DFT results

α-Al2O3(0001) slab with a fluorinated surface holding 10.2 F per nm², reaction Al(Me2amd)* + 2 F* → Al vacancy + AlF2(Me2amd)(g) (Me2amd = N,N'-dimethylacetamidinate) at a top Al atom (originally bonded to 3 F and 3 O), rebuilt surface geometry, in-plane cell area 1.37 nm² by RPBE//r2SCAN+rVV10 (remark: not checked against measurements; the starting site has a lower form; the surface has many rebuilt forms, and lower ones may exist) → E_des(etch product) 2.71 eV
AlF3 (amorphous), reaction Al(PMe3)2* + 3 F* → Al vacancy + AlF3(PMe3)2(g) at a top Al atom (originally bonded to 5 F), 1.39 nm² supercell by r2SCAN+rVV10 (remark: not checked against measurements; a state may be metastable; one site of one small amorphous model) → E_des(etch product) 4.36 eV
β-ZrF4(100), reaction Zr(dmae)2* + 2 F* → Zr vacancy + ZrF2(dmae)2(g) (dmae = 2-dimethylaminoethoxide) at a top Zr atom (originally bonded to 6 F), 1.54 nm² cell by RPBE//r2SCAN+rVV10 (remark: not checked against measurements; a state may be metastable) → E_des(etch product) 0.18 eV
(10-14) NiCl2, reaction Ni(N2H4)2* + 2 Cl* → Ni vacancy + NiCl2(N2H4)2(g) at a top Ni atom (originally bonded to 5 Cl), 1.44 nm² supercell by RPBE//r2SCAN+rVV10 (remark: not checked against measurements; another spin state is close in energy) → E_des(etch product) 0.73 eV
(10-14) MgCl2, reaction Mg(NMe3)* + 2 Cl* → Mg vacancy + MgCl2(NMe3)(g) at a top Mg atom (originally bonded to 5 Cl), 1.56 nm² supercell by ωB97M-V//r2SCAN+rVV10 (remark: not checked against measurements) → E_des(etch product) 3.20 eV
CoCl2(10-14), reaction Co(hfac)2* → Co vacancy + Co(hfac)2(g) at a top Co atom (originally bonded to 5 Cl), 1.49 nm² cell by HSE06-D3(BJ)//r2SCAN+rVV10 (remark: not checked against measurements; another spin state is close in energy; crowded by its periodic images) → E_des(etch product) 1.45 eV
(110) NiF2, reaction Ni(acac)2* → Ni vacancy + Ni(acac)2(g) at a top Ni atom (originally bonded to 5 F), 1.20 nm² supercell by ωB97M-V//r2SCAN+rVV10 (remark: not checked against measurements; another spin state is close in energy; crowded by its periodic images) → E_des(etch product) 4.58 eV
fluorinated anatase TiO2(101), with 10.3 F per nm², reaction TiCl* + 3 F* → Ti vacancy + TiF3Cl(g) at a top Ti atom (originally bonded to 4 O and 2 F), 1.16 nm² cell by RPBE//r2SCAN+rVV10 (remark: not checked against measurements) → E_des(etch product) 1.11 eV
chlorinated (-111)-oriented slab of monoclinic HfO2 with 9.2 × 10¹⁴ chlorine atoms per cm², reaction Hf(SCH3)2* + 2 Cl* → Hf vacancy + HfCl2(SCH3)2(g) at a top Hf atom (originally bonded to 4 O and 3 Cl), 1.31 nm² supercell by r2SCAN+rVV10 (remark: not checked against measurements; includes the strain of a crowded layer; may include a rearrangement of the surface) → E_des(etch product) 2.46 eV
GaF3 (01-12) facet at its site of sixfold coordination, reaction Ga(CH3)* + 2 F* → Ga vacancy + GaF2(CH3)(g) at a top Ga atom (originally bonded to 6 F), 2.01 nm² supercell by HSE06-D3(BJ)//r2SCAN+rVV10 (remark: not checked against measurements; a state may be metastable) → E_des(etch product) 3.83 eV
fluorinated monoclinic HfO2(-111) surface at a F coverage of 18.3 nm⁻², reaction HfBr3* + F* → Hf vacancy + HfFBr3(g) at a top Hf atom (originally bonded to already come out onto the surface, 6.3 Å from its site, and has 6 F), rebuilt surface geometry, in-plane cell area 1.31 nm² by ωB97M-V//r2SCAN+rVV10 (remark: not checked against measurements; the surface has many rebuilt forms, and lower ones may exist; the surface is metastable, as it has a lower form) → E_des(etch product) 3.03 eV
fluorinated wurtzite ZnO(10-10) with 11.9 F/nm², reaction Zn(en)* + 2 F* → Zn vacancy + ZnF2(en)(g) (en = ethylenediamine) at a top Zn atom (originally bonded to 4 F and 1 O), 1.34 nm² supercell by HSE06-D3(BJ)//r2SCAN+rVV10 (remark: not checked against measurements; the surface is metastable, as it has a lower form) → E_des(etch product) 2.90 eV
(100) HfF4, reaction Hf(Me2amd)* + 3 F* → Hf vacancy + HfF3(Me2amd)(g) (Me2amd = N,N'-dimethylacetamidinate) at a top Hf atom (originally bonded to 6 F), 1.52 nm² supercell by rev-vdW-DF2//r2SCAN+rVV10 (remark: not checked against measurements) → E_des(etch product) 3.24 eV
fluorinated β-Ga2O3 (010) surface with an F coverage of 11.6 nm⁻², reaction Ga(CO)* + 3 F* → Ga vacancy + GaF3(CO)(g) at a top Ga atom (originally bonded to 3 F and 2 O), 1.37 nm² supercell by RPBE//r2SCAN+rVV10 (remark: not checked against measurements; the surface is metastable, as it has a lower form) → E_des(etch product) 2.17 eV
ScF3(100) at its fivefold site, reaction Sc(OCH3)* + 2 F* → Sc vacancy + ScF2(OCH3)(g) at a top Sc atom (originally bonded to 5 F), 1.62 nm² cell by ωB97M-V//r2SCAN+rVV10 (remark: not checked against measurements; the vacancy's form may be peculiar to r2SCAN+rVV10) → E_des(etch product) 5.67 eV
pristine bixbyite Y2O3(111) surface, reaction YCl3(NH3)* + 3 H* (on O) → Y vacancy holding 3 H + YCl3(NH3)(g) at a top Y atom (originally bonded to 5 O), 1.94 nm² supercell by ωB97M-V//r2SCAN+rVV10 (remark: not checked against measurements; a state may be metastable) → E_des(etch product) 5.96 eV